Simulation summary

formula; symmetry; method; result
SnGe2SiO8; P2; HSE06@PBE; calculated band gap 3.59 eV
HgCd5S3Se3; Pm; revPBE+D3(BJ); hole mass (harmonic mean over directions) 0.199 m_e